Relaxed structures from a DFT study of interstitial Be at the Frank partial of interstitial type in Si (Fd-3m)

They can include metastable forms and reference structures, such as a clean host or a free molecule. Learned potentials proposed many of the starting structures, and made any amorphous part.

The defect in the dipole's cell (BeSi624), relaxed in r2SCAN:
625
Lattice="20.0514 -20.3168 -0.0005 20.2121 20.3168 -0.0013 0 0 15.3992" pbc="T T T"
Si 25.358 -12.411 0.02
Si 18.649 -9.764 0.016
Si 14.152 -9.113 -0.001
Si 20.896 -9.029 0.038
Si 14.154 -6.735 0.039
Si 28.077 3.401 0.016
Si 25.581 6.814 0.023
Si 18.807 9.022 0.037
Si 21.054 9.775 0.013
Si 14.336 12.392 0.024
Si 16.609 12.97 -0.001
Si 25.373 -10.071 0.058
Si 27.66 -9.553 0.103
Si 27.655 -7.175 0.118
Si 20.915 -6.682 0.078
Si 29.928 -6.623 0.128
Si 23.19 -6.019 0.1
Si 16.388 -5.88 0.065
Si 23.224 -3.654 0.138
Si 16.398 -3.505 0.116
Si 11.804 -2.804 0.119
Si 18.677 -2.733 0.127
Si 21.064 2.752 0.12
Si 23.345 3.538 0.103
Si 16.468 3.601 0.137
Si 23.352 5.921 0.055
Si 16.509 5.976 0.098
Si 9.784 6.545 0.132
Si 18.789 6.669 0.074
Si 12.052 7.121 0.118
Si 12.049 9.498 0.102
Si 14.328 10.047 0.059
Si 29.939 -4.246 0.172
Si 25.504 -2.988 0.165
Si 18.729 -0.362 0.19
Si 21.007 0.379 0.189
Si 14.179 2.889 0.166
Si 9.762 4.151 0.176
Si 25.469 -0.589 0.303
Si 14.183 0.471 0.279
Si 11.918 -0.294 0.427
Si 27.786 -0.407 0.558
Si 29.114 1.474 0.744
Si 8.285 -1.331 1.471
Si 5.997 -1.132 1.597
Be 31.099 1.442 1.57
Si 35.75 -1.898 1.746
Si 33.632 -1.021 1.726
Si 5.935 1.128 1.654
Si 33.319 1.262 1.735
Si 3.821 1.952 1.741
Si 37.765 1.983 1.742
Si 22.062 18.354 1.735
Si 19.704 -19.145 1.756
Si 17.557 -15.992 1.839
Si 6.381 -4.753 1.839
Si 8.501 -3.624 1.839
Si 31.319 3.668 1.772
Si 33.366 4.859 1.835
Si 22.118 16.014 1.835
Si 19.912 19.162 1.757
Si 24.115 -16.068 1.871
Si 19.752 -15.207 1.857
Si 26.444 -13.266 1.945
Si 13.113 -13.141 1.863
Si 19.753 -12.877 1.897
Si 15.293 -12.198 1.888
Si 21.987 -12.159 1.92
Si 15.292 -9.845 1.924
Si 10.823 -9.538 1.888
Si 17.518 -9.005 1.946
Si 10.862 -7.166 1.887
Si 33.314 -4.74 1.903
Si 35.593 -4.214 1.878
Si 6.362 4.728 1.899
Si 28.872 7.268 1.875
Si 22.206 9.037 1.94
Si 28.897 9.637 1.89
Si 24.43 9.905 1.916
Si 17.703 12.157 1.921
Si 24.432 12.261 1.882
Si 19.936 12.889 1.896
Si 13.251 13.247 1.948
Si 26.615 13.239 1.861
Si 19.923 15.222 1.856
Si 28.746 -10.466 2.033
Si 22.007 -9.826 1.961
Si 24.283 -9.215 1.987
Si 31.01 -7.542 2.045
Si 24.301 -6.858 2.024
Si 17.531 -6.645 1.988
Si 12.988 -6.014 1.97
Si 19.792 -5.881 2.007
Si 12.974 -3.582 2.035
Si 19.826 -3.517 2.049
Si 15.238 -2.731 2.049
Si 24.532 2.754 2.01
Si 19.907 3.53 2.041
Si 26.786 3.691 2.003
Si 19.934 5.895 2.001
Si 26.739 6.113 1.967
Si 13.12 6.193 2.047
Si 22.197 6.674 1.977
Si 15.399 6.82 2.02
Si 8.699 7.475 2.042
Si 15.418 9.184 1.986
Si 17.691 9.82 1.959
Si 10.965 10.405 2.033
Si 26.582 -6.262 2.052
Si 26.615 -3.869 2.091
Si 22.116 -2.796 2.066
Si 22.145 -0.412 2.122
Si 17.585 0.423 2.122
Si 17.616 2.798 2.064
Si 10.799 3.148 2.136
Si 13.081 3.789 2.082
Si 28.932 -3.407 2.212
Si 15.315 -0.338 2.176
Si 24.417 0.347 2.181
Si 10.875 0.714 2.429
Si 28.89 -1.073 2.557
Si 8.815 -0.065 3.334
Si 30.888 0.038 3.262
Si 5.015 -1.918 3.544
Si 2.857 -1.155 3.65
Si 36.732 1.178 3.642
Si 7.138 1.595 3.573
Si 34.571 1.97 3.565
Si 20.726 -18.345 3.684
Si 32.512 -1.619 3.659
Si 36.798 -1.137 3.666
Si 2.815 1.156 3.665
Si 30.051 4.164 3.721
Si 18.89 18.363 3.681
Si 20.826 -16.005 3.777
Si 23.045 -15.273 3.799
Si 16.484 -15.214 3.774
Si 23.077 -12.962 3.842
Si 16.444 -12.892 3.81
Si 18.654 -12.094 3.828
Si 11.967 -10.205 3.813
Si 7.574 -7.674 3.795
Si 9.711 -6.517 3.802
Si 5.173 -4.206 3.754
Si 9.726 -4.131 3.788
Si 32.249 -3.912 3.84
Si 7.447 3.875 3.821
Si 34.529 4.265 3.76
Si 30.026 6.566 3.77
Si 32.142 7.75 3.79
Si 25.587 9.213 3.85
Si 27.747 10.283 3.813
Si 21.051 12.117 3.824
Si 23.261 12.93 3.804
Si 16.611 12.966 3.84
Si 16.627 15.284 3.795
Si 23.217 15.251 3.765
Si 18.843 16.019 3.776
Si 25.358 -12.414 3.872
Si 25.373 -10.074 3.911
Si 18.659 -9.754 3.868
Si 14.129 -9.148 3.852
Si 20.906 -9.014 3.889
Si 14.143 -6.758 3.891
Si 20.93 -6.664 3.929
Si 23.209 -5.986 3.95
Si 16.379 -5.892 3.916
Si 27.984 2.797 3.883
Si 23.362 3.529 3.938
Si 23.355 5.917 3.902
Si 16.51 5.976 3.947
Si 18.789 6.669 3.923
Si 25.578 6.826 3.886
Si 18.807 9.021 3.886
Si 21.054 9.775 3.862
Si 14.33 10.046 3.91
Si 14.338 12.391 3.874
Si 27.659 -9.557 3.957
Si 27.659 -7.182 3.977
Si 29.942 -6.671 4.018
Si 23.254 -3.609 3.988
Si 16.392 -3.513 3.967
Si 25.543 -2.915 4.013
Si 11.803 -2.803 3.97
Si 18.672 -2.737 3.977
Si 18.726 -0.365 4.039
Si 21.004 0.377 4.037
Si 21.072 2.751 3.963
Si 14.179 2.888 4.015
Si 16.468 3.601 3.986
Si 9.762 4.151 4.027
Si 9.785 6.545 3.982
Si 12.052 7.121 3.97
Si 12.05 9.498 3.956
Si 29.966 -4.312 4.096
Si 25.563 -0.49 4.114
Si 14.181 0.47 4.128
Si 11.916 -0.294 4.278
Si 27.847 0.23 4.251
Si 8.281 -1.329 5.323
Si 31.359 1.333 5.29
Si 5.992 -1.131 5.448
Si 5.932 1.129 5.503
Si 33.648 1.16 5.489
Si 19.7 -19.144 5.601
Si 35.835 -1.947 5.609
Si 33.733 -1.106 5.556
Si 3.819 1.952 5.592
Si 37.76 1.983 5.579
Si 22.057 18.357 5.582
Si 19.906 19.162 5.605
Si 24.116 -16.069 5.721
Si 17.565 -15.992 5.691
Si 19.759 -15.206 5.709
Si 13.09 -13.191 5.713
Si 19.759 -12.874 5.748
Si 15.273 -12.22 5.736
Si 10.816 -9.555 5.735
Si 10.86 -7.177 5.734
Si 6.378 -4.749 5.69
Si 35.624 -4.249 5.731
Si 8.499 -3.621 5.689
Si 31.208 3.642 5.659
Si 6.362 4.727 5.75
Si 33.315 4.799 5.686
Si 28.863 7.216 5.706
Si 28.9 9.602 5.723
Si 24.428 12.264 5.735
Si 19.936 12.888 5.745
Si 26.61 13.244 5.712
Si 19.924 15.22 5.704
Si 22.116 16.017 5.682
Si 26.445 -13.267 5.796
Si 21.993 -12.152 5.77
Si 15.282 -9.863 5.773
Si 22.016 -9.817 5.811
Si 24.291 -9.198 5.836
Si 17.511 -9.013 5.796
Si 17.528 -6.652 5.837
Si 12.984 -6.02 5.819
Si 33.336 -4.752 5.764
Si 26.785 3.586 5.815
Si 19.934 5.894 5.85
Si 26.749 6.041 5.788
Si 22.197 6.669 5.825
Si 22.204 9.035 5.789
Si 15.419 9.183 5.836
Si 17.691 9.82 5.808
Si 24.426 9.908 5.77
Si 17.704 12.158 5.768
Si 13.259 13.238 5.807
Si 28.748 -10.468 5.885
Si 31.021 -7.562 5.921
Si 24.314 -6.836 5.871
Si 26.595 -6.228 5.898
Si 19.79 -5.883 5.856
Si 26.631 -3.82 5.933
Si 12.973 -3.587 5.884
Si 19.825 -3.519 5.897
Si 22.114 -2.794 5.913
Si 15.236 -2.733 5.898
Si 24.513 2.741 5.87
Si 17.618 2.797 5.911
Si 19.911 3.529 5.886
Si 13.082 3.787 5.932
Si 13.122 6.19 5.897
Si 15.4 6.819 5.87
Si 8.699 7.473 5.893
Si 10.971 10.391 5.897
Si 28.911 -3.201 5.994
Si 22.152 -0.416 5.963
Si 15.314 -0.34 6.025
Si 24.425 0.342 6.007
Si 17.583 0.422 5.97
Si 10.8 3.147 5.986
Si 28.824 -0.757 6.277
Si 10.873 0.714 6.279
Si 8.811 -0.061 7.185
Si 30.858 0.068 7.172
Si 5.007 -1.914 7.395
Si 7.128 1.595 7.427
Si 34.628 1.947 7.435
Si 20.721 -18.344 7.534
Si 32.528 -1.589 7.469
Si 2.847 -1.155 7.503
Si 36.824 -1.139 7.534
Si 2.81 1.156 7.515
Si 36.781 1.175 7.511
Si 18.909 18.357 7.544
Si 20.832 -16.004 7.628
Si 23.049 -15.271 7.649
Si 16.472 -15.221 7.617
Si 9.709 -6.524 7.647
Si 5.169 -4.201 7.603
Si 9.725 -4.135 7.636
Si 29.98 4.175 7.602
Si 34.516 4.242 7.601
Si 30.002 6.57 7.629
Si 32.131 7.739 7.636
Si 27.749 10.262 7.648
Si 27.787 12.629 7.635
Si 23.213 15.257 7.614
Si 18.853 16.014 7.63
Si 23.082 -12.958 7.691
Si 16.439 -12.899 7.656
Si 25.362 -12.406 7.72
Si 18.651 -12.097 7.675
Si 11.963 -10.214 7.66
Si 18.657 -9.757 7.716
Si 14.125 -9.153 7.699
Si 20.905 -9.013 7.738
Si 14.141 -6.762 7.739
Si 32.249 -3.881 7.678
Si 7.446 3.873 7.672
Si 25.588 6.785 7.714
Si 18.806 9.021 7.736
Si 25.592 9.185 7.686
Si 21.053 9.773 7.711
Si 21.048 12.116 7.674
Si 14.344 12.386 7.731
Si 23.255 12.938 7.652
Si 16.619 12.954 7.697
Si 16.642 15.269 7.657
Si 25.379 -10.064 7.758
Si 27.665 -9.543 7.803
Si 27.662 -7.161 7.82
Si 20.93 -6.663 7.777
Si 29.928 -6.59 7.837
Si 23.21 -5.981 7.798
Si 16.377 -5.894 7.765
Si 23.253 -3.604 7.837
Si 16.392 -3.515 7.815
Si 11.803 -2.806 7.819
Si 18.671 -2.738 7.825
Si 21.065 2.749 7.815
Si 27.917 2.819 7.781
Si 23.348 3.527 7.793
Si 16.472 3.6 7.836
Si 23.352 5.91 7.75
Si 16.51 5.976 7.798
Si 9.785 6.542 7.833
Si 18.789 6.668 7.773
Si 12.054 7.11 7.823
Si 12.055 9.482 7.81
Si 14.332 10.042 7.763
Si 29.942 -4.191 7.887
Si 25.54 -2.9 7.863
Si 18.727 -0.366 7.885
Si 21.005 0.375 7.88
Si 14.182 2.888 7.866
Si 9.761 4.149 7.876
Si 25.531 -0.474 7.97
Si 14.183 0.47 7.978
Si 11.917 -0.295 8.127
Si 27.789 0.288 8.114
Si 8.28 -1.33 9.169
Si 31.366 1.363 9.155
Si 5.991 -1.131 9.297
Si 33.65 1.157 9.34
Si 33.708 -1.106 9.408
Si 5.921 1.128 9.359
Si 3.804 1.951 9.449
Si 22.057 18.356 9.444
Si 19.716 -19.145 9.464
Si 17.564 -15.991 9.535
Si 6.377 -4.751 9.534
Si 8.498 -3.621 9.536
Si 35.817 -1.942 9.459
Si 37.782 1.983 9.45
Si 31.2 3.666 9.508
Si 33.314 4.802 9.529
Si 22.119 16.015 9.538
Si 19.906 19.161 9.472
Si 24.116 -16.07 9.571
Si 19.759 -15.205 9.555
Si 26.444 -13.266 9.644
Si 13.091 -13.189 9.556
Si 19.76 -12.874 9.595
Si 15.274 -12.219 9.582
Si 21.994 -12.151 9.618
Si 15.282 -9.863 9.62
Si 10.816 -9.553 9.581
Si 17.51 -9.014 9.643
Si 10.86 -7.176 9.58
Si 33.33 -4.738 9.606
Si 35.62 -4.246 9.576
Si 6.362 4.727 9.599
Si 26.737 6.056 9.65
Si 28.851 7.233 9.561
Si 22.204 9.034 9.637
Si 28.894 9.613 9.572
Si 24.426 9.909 9.6
Si 17.707 12.154 9.626
Si 24.428 12.265 9.574
Si 19.938 12.887 9.599
Si 26.611 13.242 9.552
Si 19.928 15.219 9.56
Si 28.747 -10.465 9.73
Si 22.016 -9.816 9.659
Si 24.292 -9.196 9.684
Si 31.013 -7.54 9.733
Si 24.313 -6.833 9.719
Si 17.527 -6.653 9.685
Si 26.594 -6.223 9.745
Si 12.984 -6.02 9.666
Si 19.789 -5.884 9.704
Si 12.973 -3.586 9.732
Si 19.822 -3.52 9.746
Si 15.237 -2.733 9.747
Si 24.492 2.744 9.733
Si 19.913 3.528 9.742
Si 26.752 3.607 9.701
Si 19.935 5.893 9.7
Si 13.123 6.187 9.75
Si 22.198 6.669 9.674
Si 15.401 6.819 9.722
Si 8.699 7.475 9.741
Si 15.42 9.183 9.69
Si 17.693 9.817 9.662
Si 10.967 10.405 9.728
Si 13.255 13.249 9.651
Si 26.629 -3.815 9.778
Si 28.906 -3.177 9.838
Si 22.11 -2.794 9.764
Si 22.134 -0.416 9.816
Si 17.589 0.421 9.821
Si 17.62 2.797 9.764
Si 10.8 3.147 9.835
Si 13.083 3.785 9.783
Si 15.318 -0.34 9.875
Si 24.396 0.345 9.863
Si 28.803 -0.726 10.126
Si 10.875 0.713 10.127
Si 8.814 -0.064 11.031
Si 30.836 0.107 11.024
Si 5.014 -1.919 11.246
Si 32.489 -1.574 11.322
Si 7.135 1.595 11.272
Si 34.614 1.954 11.294
Si 20.704 -18.346 11.409
Si 2.856 -1.156 11.357
Si 36.788 -1.138 11.397
Si 2.799 1.156 11.38
Si 36.765 1.177 11.366
Si 29.983 4.202 11.449
Si 34.522 4.252 11.442
Si 18.882 18.36 11.403
Si 20.827 -16.006 11.476
Si 23.046 -15.274 11.497
Si 16.478 -15.217 11.461
Si 23.078 -12.961 11.54
Si 16.443 -12.895 11.5
Si 18.654 -12.096 11.522
Si 11.965 -10.205 11.506
Si 14.128 -9.148 11.546
Si 7.573 -7.672 11.482
Si 9.71 -6.515 11.492
Si 5.173 -4.207 11.454
Si 9.726 -4.13 11.482
Si 32.244 -3.876 11.524
Si 7.447 3.874 11.521
Si 30.004 6.594 11.475
Si 32.138 7.75 11.48
Si 25.583 9.22 11.526
Si 27.745 10.286 11.492
Si 21.052 12.116 11.526
Si 23.262 12.929 11.502
Si 16.612 12.961 11.548
Si 16.633 15.277 11.508
Si 23.217 15.25 11.467
Si 18.847 16.016 11.481
Si 25.358 -12.411 11.569
Si 25.374 -10.071 11.605
Si 18.657 -9.757 11.564
Si 27.66 -9.551 11.65
Si 20.905 -9.016 11.586
Si 14.142 -6.758 11.587
Si 20.928 -6.665 11.626
Si 23.206 -5.987 11.647
Si 16.379 -5.892 11.613
Si 27.925 2.828 11.637
Si 23.351 5.919 11.605
Si 16.511 5.975 11.648
Si 18.79 6.669 11.624
Si 25.569 6.837 11.551
Si 18.808 9.021 11.589
Si 21.055 9.774 11.562
Si 14.328 10.05 11.612
Si 14.336 12.396 11.58
Si 27.655 -7.173 11.663
Si 29.928 -6.625 11.663
Si 29.947 -4.249 11.692
Si 23.247 -3.611 11.686
Si 16.393 -3.514 11.665
Si 25.533 -2.915 11.712
Si 11.804 -2.803 11.667
Si 18.672 -2.737 11.676
Si 18.73 -0.365 11.741
Si 21.01 0.375 11.742
Si 21.069 2.75 11.675
Si 14.181 2.887 11.716
Si 23.355 3.531 11.662
Si 16.47 3.599 11.686
Si 9.762 4.151 11.726
Si 9.784 6.545 11.681
Si 12.052 7.121 11.668
Si 12.049 9.499 11.652
Si 25.508 -0.49 11.814
Si 14.184 0.47 11.827
Si 11.918 -0.294 11.975
Si 27.749 0.268 11.979
Si 8.286 -1.331 13.02
Si 31.337 1.406 13.006
Si 5.998 -1.133 13.147
Si 5.935 1.127 13.204
Si 33.617 1.184 13.203
Si 19.668 -19.144 13.334
Si 35.762 -1.926 13.325
Si 33.641 -1.08 13.278
Si 3.822 1.952 13.294
Si 37.716 1.98 13.333
Si 31.216 3.723 13.35
Si 22.057 18.356 13.29
Si 19.905 19.163 13.317
Si 24.115 -16.068 13.421
Si 17.559 -15.994 13.384
Si 19.755 -15.21 13.403
Si 13.107 -13.166 13.399
Si 19.752 -12.879 13.446
Si 15.287 -12.209 13.427
Si 10.82 -9.535 13.427
Si 10.86 -7.163 13.427
Si 6.381 -4.754 13.388
Si 35.608 -4.235 13.427
Si 8.501 -3.624 13.387
Si 6.362 4.729 13.449
Si 33.338 4.825 13.37
Si 28.864 7.275 13.406
Si 28.892 9.643 13.416
Si 24.432 12.261 13.431
Si 19.937 12.889 13.448
Si 26.615 13.239 13.408
Si 19.922 15.221 13.411
Si 22.116 16.014 13.387
Si 26.444 -13.265 13.493
Si 21.987 -12.159 13.468
Si 15.288 -9.853 13.468
Si 22.008 -9.826 13.508
Si 24.284 -9.211 13.533
Si 17.515 -9.009 13.491
Si 17.529 -6.648 13.534
Si 12.987 -6.013 13.515
Si 33.317 -4.724 13.46
Si 26.759 3.716 13.493
Si 26.729 6.129 13.471
Si 22.196 6.674 13.527
Si 22.206 9.038 13.489
Si 15.419 9.184 13.536
Si 17.691 9.821 13.511
Si 24.43 9.905 13.462
Si 17.703 12.16 13.476
Si 13.248 13.259 13.504
Si 28.746 -10.464 13.58
Si 31.008 -7.536 13.585
Si 24.3 -6.853 13.567
Si 26.58 -6.253 13.592
Si 19.791 -5.883 13.554
Si 26.615 -3.857 13.62
Si 12.974 -3.582 13.581
Si 19.825 -3.518 13.596
Si 28.915 -3.304 13.633
Si 22.115 -2.797 13.616
Si 15.238 -2.731 13.597
Si 17.616 2.798 13.614
Si 24.525 2.753 13.601
Si 19.906 3.53 13.592
Si 13.082 3.789 13.631
Si 19.934 5.894 13.552
Si 13.121 6.193 13.596
Si 15.4 6.82 13.569
Si 8.699 7.476 13.591
Si 10.965 10.409 13.579
Si 22.155 -0.413 13.678
Si 15.316 -0.339 13.725
Si 24.433 0.339 13.732
Si 17.585 0.422 13.672
Si 10.8 3.148 13.685
Si 28.771 -0.929 13.896
Si 10.877 0.714 13.977
Si 30.695 0.1 14.796
Si 8.817 -0.065 14.883
Si 5.017 -1.919 15.094
Si 7.139 1.595 15.123
Si 20.727 -18.344 15.239
Si 32.425 -1.529 15.213
Si 2.859 -1.157 15.201
Si 36.791 -1.129 15.235
Si 2.816 1.155 15.216
Si 34.472 1.952 15.224
Si 18.883 18.365 15.243
Si 20.826 -16.004 15.327
Si 23.045 -15.272 15.348
Si 16.478 -15.222 15.311
Si 7.577 -7.68 15.34
Si 9.713 -6.521 15.347
Si 5.174 -4.207 15.304
Si 9.728 -4.133 15.336
Si 36.663 1.183 15.256
Si 34.521 4.256 15.294
Si 30.16 4.482 15.314
Si 30.092 6.787 15.328
Si 32.209 7.85 15.331
Si 23.217 15.251 15.315
Si 18.839 16.02 15.33
Si 23.077 -12.96 15.391
Si 16.434 -12.9 15.354
Si 18.646 -12.103 15.374
Si 11.995 -10.136 15.357
Si 32.233 -3.851 15.383
Si 7.447 3.875 15.37
Si 25.591 9.204 15.39
Si 27.752 10.274 15.355
Si 21.051 12.117 15.375
Si 23.262 12.931 15.353
Si 16.622 15.289 15.361
